DFT results

Au₂PdMg₃ (space group #123); r²SCAN; optical absorption per unit volume of a small spherical particle in water between 400 and 700 nm: 15 μm²/μm³; optical absorption per unit volume of a small spherical particle in water between 700 and 1350 nm: 2.2 μm²/μm³
Sn₄Au₂Y₃ (space group #12); r²SCAN; optical absorption per unit volume of a small spherical particle in water between 400 and 700 nm: 14 μm²/μm³; optical absorption per unit volume of a small spherical particle in water between 700 and 1350 nm: 6.9 μm²/μm³
NiCaGe₃ (space group #107); r²SCAN; optical absorption per unit volume of a small spherical particle in water between 400 and 700 nm: 12 μm²/μm³; optical absorption per unit volume of a small spherical particle in water between 700 and 1350 nm: 5.1 μm²/μm³
GaInPd₂ (space group #123); r²SCAN; optical absorption per unit volume of a small spherical particle in water between 400 and 700 nm: 25 μm²/μm³; optical absorption per unit volume of a small spherical particle in water between 700 and 1350 nm: 5.5 μm²/μm³
ZnMg₃Ba (space group #194); r²SCAN; optical absorption per unit volume of a small spherical particle in water between 400 and 700 nm: 19 μm²/μm³; optical absorption per unit volume of a small spherical particle in water between 700 and 1350 nm: 6.0 μm²/μm³
Ga₇Ag₃Mg (space group #156); r²SCAN; optical absorption per unit volume of a small spherical particle in water between 400 and 700 nm: 5.9 μm²/μm³; optical absorption per unit volume of a small spherical particle in water between 700 and 1350 nm: 1.7 μm²/μm³
SnAuAg₂ (space group #119); r²SCAN; optical absorption per unit volume of a small spherical particle in water between 400 and 700 nm: 13 μm²/μm³; optical absorption per unit volume of a small spherical particle in water between 700 and 1350 nm: 3.5 μm²/μm³
Al₈Pd₂La (space group #12); r²SCAN; optical absorption per unit volume of a small spherical particle in water between 400 and 700 nm: 12 μm²/μm³; optical absorption per unit volume of a small spherical particle in water between 700 and 1350 nm: 4.1 μm²/μm³
Al₉Ir₃La₂ (space group #63); r²SCAN; optical absorption per unit volume of a small spherical particle in water between 400 and 700 nm: 9.1 μm²/μm³; optical absorption per unit volume of a small spherical particle in water between 700 and 1350 nm: 5.1 μm²/μm³
Al₂AuPdLa (space group #129); r²SCAN; optical absorption per unit volume of a small spherical particle in water between 400 and 700 nm: 29 μm²/μm³; optical absorption per unit volume of a small spherical particle in water between 700 and 1350 nm: 5.5 μm²/μm³
Y3Ni8Zn (space group R3m); r²SCAN; optical absorption per unit volume of a small spherical particle in water between 400 and 700 nm: 17 μm²/μm³; optical absorption per unit volume of a small spherical particle in water between 700 and 1350 nm: 4.4 μm²/μm³
VTi₄Si₃ (space group #140); r²SCAN; optical absorption per unit volume of a small spherical particle in water between 400 and 700 nm: 13 μm²/μm³; optical absorption per unit volume of a small spherical particle in water between 700 and 1350 nm: 5.8 μm²/μm³
Ag₂CuMg₄ (space group #166); r²SCAN; optical absorption per unit volume of a small spherical particle in water between 400 and 700 nm: 16 μm²/μm³; optical absorption per unit volume of a small spherical particle in water between 700 and 1350 nm: 2.2 μm²/μm³
In₄Mg₃Sr (space group #123); r²SCAN; optical absorption per unit volume of a small spherical particle in water between 400 and 700 nm: 13 μm²/μm³; optical absorption per unit volume of a small spherical particle in water between 700 and 1350 nm: 1.8 μm²/μm³
LaPdPtGe2 (space group P4/nmm); r²SCAN; optical absorption per unit volume of a small spherical particle in water between 400 and 700 nm: 23 μm²/μm³; optical absorption per unit volume of a small spherical particle in water between 700 and 1350 nm: 6.4 μm²/μm³
SnPt₃La (space group #107); r²SCAN; optical absorption per unit volume of a small spherical particle in water between 400 and 700 nm: 16 μm²/μm³; optical absorption per unit volume of a small spherical particle in water between 700 and 1350 nm: 5.3 μm²/μm³
BiYbLi (space group #62); r2SCAN+rVV10; optical absorption per unit volume of a small spherical particle in water between 400 and 700 nm: 5.9 μm²/μm³; optical absorption per unit volume of a small spherical particle in water between 700 and 1350 nm: 3.6 μm²/μm³
YMg2Pd9 (space group R-3m); r²SCAN; optical absorption per unit volume of a small spherical particle in water between 400 and 700 nm: 19 μm²/μm³; optical absorption per unit volume of a small spherical particle in water between 700 and 1350 nm: 4.4 μm²/μm³
BaPd8As4 (space group I4/m); r²SCAN; optical absorption per unit volume of a small spherical particle in water between 400 and 700 nm: 25 μm²/μm³; optical absorption per unit volume of a small spherical particle in water between 700 and 1350 nm: 5.2 μm²/μm³
Ga₂RhMn (space group #123); r²SCAN; optical absorption per unit volume of a small spherical particle in water between 400 and 700 nm: 15 μm²/μm³; optical absorption per unit volume of a small spherical particle in water between 700 and 1350 nm: 5.1 μm²/μm³
Sc6Ag5 (space group Immm); r²SCAN; optical absorption per unit volume of a small spherical particle in water between 400 and 700 nm: 27 μm²/μm³; optical absorption per unit volume of a small spherical particle in water between 700 and 1350 nm: 8.8 μm²/μm³
Bi₈Pd₃Sr₄ (space group #115); r2SCAN+rVV10; optical absorption per unit volume of a small spherical particle in water between 400 and 700 nm: 36 μm²/μm³; optical absorption per unit volume of a small spherical particle in water between 700 and 1350 nm: 5.2 μm²/μm³
Nb4SnC2N (space group P-6m2); r²SCAN; optical absorption per unit volume of a small spherical particle in water between 400 and 700 nm: 14 μm²/μm³; optical absorption per unit volume of a small spherical particle in water between 700 and 1350 nm: 6.1 μm²/μm³
SnZr₂SiTe₂ (space group #115); r²SCAN; optical absorption per unit volume of a small spherical particle in water between 400 and 700 nm: 10 μm²/μm³; optical absorption per unit volume of a small spherical particle in water between 700 and 1350 nm: 3.9 μm²/μm³